Calculated properties

According to PBEsol, the band of the symmetric Si-H stretch of SiH2 bonded to I and O (one mode per cell) at the reacting site after the step O-H* + SiH2I2 → O-SiH2I* + HI on Q³ α-cristobalite SiO₂(101) surface (4.9 SiOH nm⁻²) (in-plane cell area of 1.6 nm²) (remark: not checked against measurements; the product may have lower forms; rough, from few k-points) has an infrared intensity (per cell, summed over both in-plane directions) of 50 km/mol. At the rev-vdW-DF2 level, the band of the O-H stretch of OH bonded to Si (2 modes per cell) at the reacting site before the step O-H* + MoO2Cl2 → O-MoO2Cl* + HCl on dimerized Si(100)-(2×1) slab with one Si–OH and one Si–H bond per dimer (all Si–OH on the same side of the row) (in-plane cell area of 1.2 nm²) (remark: not checked against measurements) shows an infrared intensity (per cell, field normal to the surface) of 35 km/mol. At the r²SCAN+rVV10 level, the band of the bend of SiH bonded to three N (the lower in wavenumber of 2 such; 15 modes per cell) on β-Si3N4(0001) with 6.0 Si-H and 6.0 NH per nm² (1.5 nm² cell) (remark: not checked against measurements) shows an infrared intensity (per cell, field normal to the surface) of 67 km/mol.